DFT results

[PET-MAD-S 1.6 (machine-learned potential)] O4Ra2Zr (No. 139), (100) slab, thickness t = 10.5 Å: surface energy = 0.93 J/m²
[GGA-PBEsol] AuSnSb (Pbca), (001) surface, 19.7 Å film: surface energy = 0.63 J/m²
[PET-MAD-S 1.6 (machine-learned potential)] Ag3In (No. 139), (100) slab, thickness t = 6.2 Å: surface energy = 0.90 J/m²
[HSE] GeLa2Pd2 (No. 127), (101) slab, thickness t = 10.6 Å (remark: doubtful: it includes the strain energy of another functional's geometry): surface energy = 0.92 J/m²
[GGA-PBEsol] ordered Ba0.5Sr0.5PtGa (No. 164), (11-20) slab, thickness t = 8.7 Å: surface energy = 0.89 J/m²
[HSE] NSSc4 (No. 12), (010) slab, thickness t = 5.0 Å (remark: doubtful: it includes the strain energy of another functional's geometry): surface energy = 1.54 J/m²
[r²SCAN] Mo5W2 (No. 139), (001) slab, thickness t = 11.0 Å: surface energy = 3.52 J/m²
[HSEsol] BiNiTe (No. 31), (110) slab, thickness t = 12.7 Å (remark: doubtful: it includes the strain energy of another functional's geometry): surface energy = 0.52 J/m²
[DFT-LDA] Ge3Zr (No. 63), (001) slab, thickness t = 9.6 Å (remark: doubtful: it includes the strain energy of another functional's geometry): surface energy = 1.30 J/m²
[HSEsol] Sr2ScBiO6 (R-3), (11-20) surface, 8.7 Å film (remark: doubtful: it includes the strain energy of another functional's geometry): surface energy = 1.23 J/m²
[rigid-ion Morse (force field)] Ca2MgO3 (P-3m1), (11-20) surface, 4.9 Å film: surface energy = 1.45 J/m²
[GGA-PBEsol] NbPd3Zn2 (No. 123), (110) slab, thickness t = 6.0 Å: surface energy = 1.91 J/m²
[PET-OMAD-S (machine-learned potential)] Mg2RhSi (No. 194), (10-10) slab, thickness t = 10.8 Å: surface energy = 1.66 J/m²
[PET-OMAD-S (machine-learned potential)] LaNi2ScSn2 (No. 164), (10-10) slab, thickness t = 11.5 Å: surface energy = 1.48 J/m²
[r²SCAN] ordered Ga0.8Al0.2P (No. 160), (11-20) slab, thickness t = 7.7 Å: surface energy = 0.93 J/m²
[DFT-LDA] La2ScTe2S2 (I4/mmm), (100) surface, 11.9 Å film (remark: doubtful: it includes the strain energy of another functional's geometry): surface energy = 0.62 J/m²
[HSE] CaCo4Sn6 (No. 121), (001) slab, thickness t = 9.3 Å (remark: doubtful: it includes the strain energy of another functional's geometry): surface energy = 1.21 J/m²
[HSE] In2Pd2Zn (No. 127), (100) slab, thickness t = 3.4 Å (remark: doubtful: it includes the strain energy of another functional's geometry): surface energy = 1.20 J/m²
[r²SCAN] Au3Ca2Sr (No. 123), (110) slab, thickness t = 12.9 Å: surface energy = 0.66 J/m²
[r²SCAN] Mg2SrY (No. 123), (110) slab, thickness t = 8.4 Å: surface energy = 0.74 J/m²
[GGA-PBEsol] Ir3Pt (No. 166), (11-20) slab, thickness t = 6.8 Å: surface energy = 3.00 J/m²
[HSE] Mg3N3W (No. 63), (001) slab, thickness t = 6.6 Å (remark: doubtful: it includes the strain energy of another functional's geometry): surface energy = 1.04 J/m²
[r²SCAN] RhTi (No. 63), (010) slab, thickness t = 9.3 Å: surface energy = 1.83 J/m²
[r²SCAN] ordered Mg0.4Cd0.4Zn0.2S (No. 8), (010) slab, thickness t = 4.0 Å: surface energy = 0.47 J/m²